Crystal & Case & Method & Remark & Result \\
\hline
amorphous Si$_{3}$N$_{4}$ surface with 4.3 NH$_{2}$ nm⁻² and 4.3 NH nm⁻² & reaction [C5H7O2]* + MoCp2H2 → H* + [C5H7O2]MoH(C5H5)2 (MoCp2H2 = bis(cyclopentadienyl)dihydridomolybdenum) at a full inhibitor layer of acetylacetone (enol) (bound by Hacac + NH2* → C5H7O2* + NH3; 3.4 per nm²), 1.16 nm² cell, gas at 10 Pa & transition-state theory on rev-vdW-DF2//r²SCAN+rVV10 & not checked against measurements; a structure isn't fully relaxed; from a constrained structure, not a true saddle; its edge-sharing tetrahedra may be unusually reactive; one patch of a glass that a learned potential made; the final products' energy is unknown; the slab has a lower form; with estimated vibrations & log10 of the net rate per site in s⁻¹ at 150 °C, for this reaction in the absence of competing ones -69.9; log10 of the net rate per site in s⁻¹ at 250 °C, for this reaction in the absence of competing ones -56.8; log10 of the net rate per site in s⁻¹ at 350 °C, for this reaction in the absence of competing ones -47.9 \\
a-SiO$_{2}$ (4.1 OH/nm²) & reaction [C4H7O2]* + Mo(CO)6 → [C4H7O2]Mo(CO)5* + CO at a full inhibitor layer of butanoic acid (bound by nPrCOOH + OH* → C4H7O2* + H2O; 3.4 per nm²), 1.45 nm² cell, gas at 10 Pa & transition-state theory on ωB97M-V//r²SCAN+rVV10 & not checked against measurements; an unconfirmed saddle; one patch of a glass that a learned potential made; the separated products may be too high; the slab has a lower form; with estimated vibrations & log10 of the net rate per site in s⁻¹ at 150 °C, for this reaction in the absence of competing ones -4.5; log10 of the net rate per site in s⁻¹ at 250 °C, for this reaction in the absence of competing ones -3.6; log10 of the net rate per site in s⁻¹ at 350 °C, for this reaction in the absence of competing ones -2.9 \\
bare W(110) & reaction HfCl4 → HfCl3* + Cl* at a full inhibitor layer of butanethiol (bound by BuSH → C4H9* + S* + ½ H2; 2.7 per nm²), 1.48 nm² cell, gas at 10 Pa & transition-state theory on optB88-vdW//r²SCAN+rVV10 & not checked against measurements; from a constrained structure, not a true saddle; the inhibitors move aside, over an unknown barrier; the product can fall back, so it assumes a further step that takes 1 s; the top may be a constrained point on the way into the layer; with estimated vibrations & log10 of the net rate per site in s⁻¹ at 150 °C, for this reaction in the absence of competing ones -4.5; log10 of the net rate per site in s⁻¹ at 250 °C, for this reaction in the absence of competing ones -6.3; log10 of the net rate per site in s⁻¹ at 350 °C, for this reaction in the absence of competing ones -7.5 \\
amorphous HfO2 with 6.7 OH per nm² & reaction O-H* + Hf(MeCp)2Me(OMe) → O-Hf(MeCp)2(OMe)* + CH4 (Hf(MeCp)2Me(OMe) = methoxo(methyl)bis(methylcyclopentadienyl)hafnium) at a full inhibitor layer of butylphosphonic acid (bound by BuPO3H2 + OH* → PC4H10O3* + H2O; 3.3 per nm²), less one molecule per cell,, 1.19 nm² cell, gas at 10 Pa & transition-state theory on ωB97M-V//r²SCAN+rVV10 & not checked against measurements; a product has no bond to the surface, and might desorb; a surface atom is drawn up, over an unknown barrier; an unconfirmed saddle; one patch of a glass that a learned potential made; the separated products may be too high; with estimated vibrations & log10 of the net rate per site in s⁻¹ at 150 °C, for this reaction in the absence of competing ones 0.0; log10 of the net rate per site in s⁻¹ at 250 °C, for this reaction in the absence of competing ones -0.4; log10 of the net rate per site in s⁻¹ at 350 °C, for this reaction in the absence of competing ones -0.9 \\
a-Al$_{2}$O$_{3}$ (7.2 OH/nm²) & reaction O-H* + RuCp2 → O-Ru(C5H5)* + CpH (RuCp2 = bis(cyclopentadienyl)ruthenium), 1.11 nm² cell, gas at 10 Pa & transition-state theory on ωB97M-V//r²SCAN+rVV10 & r2SCAN+rVV10 missed its lab check on sticking probabilities; one patch of a glass that a learned potential made; the slab has a lower form & log10 of the net rate per site in s⁻¹ at 150 °C, for this reaction in the absence of competing ones -18.0; log10 of the net rate per site in s⁻¹ at 250 °C, for this reaction in the absence of competing ones -14.6; log10 of the net rate per site in s⁻¹ at 350 °C, for this reaction in the absence of competing ones -12.4; log10 of the net rate per site in s⁻¹ at 450 °C, for this reaction in the absence of competing ones -10.7 \\
bare Ru(0001) surface & reaction SiH3(NiPr2) → SiH2(NiPr2)* + H* (SiH3(NiPr2) = (diisopropylamino)silane) at a full inhibitor layer of butanethiol (bound by BuSH → C4H9S* + ½ H2; 5.7 per nm²), 1.57 nm² cell, gas at 10 Pa & transition-state theory on rev-vdW-DF2//r²SCAN+rVV10 & not checked against measurements; from a constrained structure, not a true saddle; the final products' energy is unknown; with estimated vibrations & log10 of the net rate per site in s⁻¹ at 150 °C, for this reaction in the absence of competing ones -59.7; log10 of the net rate per site in s⁻¹ at 250 °C, for this reaction in the absence of competing ones -48.5; log10 of the net rate per site in s⁻¹ at 350 °C, for this reaction in the absence of competing ones -40.8 \\
bare Cu(111) surface & reaction [C6H6N]* + Hf(OtBu)4 → OtBu* + [C6H6N]Hf(OtBu)3 (Hf(OtBu)4 = tetrakis(tert-butoxo)hafnium) at a full inhibitor layer of aniline (bound by aniline → C6H6N* + ½ H2; 5.4 per nm²), 1.48 nm² cell, gas at 10 Pa & transition-state theory on optB88-vdW//r²SCAN+rVV10 & not checked against measurements; a surface atom is drawn up, over an unknown barrier; an inhibitor lifts off the surface, over an unknown barrier; an unconfirmed saddle; with estimated vibrations & log10 of the net rate per site in s⁻¹ at 150 °C, for this reaction in the absence of competing ones -19.9; log10 of the net rate per site in s⁻¹ at 250 °C, for this reaction in the absence of competing ones -17.8; log10 of the net rate per site in s⁻¹ at 350 °C, for this reaction in the absence of competing ones -14.8 \\
clean TiN(100) & reaction MoO2Cl2 → MoO2Cl* + Cl* at a full inhibitor layer of 1,3-dimethylimidazol-2-ylidene (bound by IMe → C5H7N2* + ½ H2; 3.4 per nm²), less one molecule per cell,, 1.78 nm² cell, gas at 10 Pa & transition-state theory on rev-vdW-DF2//r²SCAN+rVV10 & not checked against measurements; its electronic state is in doubt; the product can fall back, so it assumes a further step that takes 1 s; with estimated vibrations & log10 of the net rate per site in s⁻¹ at 250 °C, for this reaction in the absence of competing ones -6.8; log10 of the net rate per site in s⁻¹ at 400 °C, for this reaction in the absence of competing ones -5.1; log10 of the net rate per site in s⁻¹ at 550 °C, for this reaction in the absence of competing ones -4.0 \\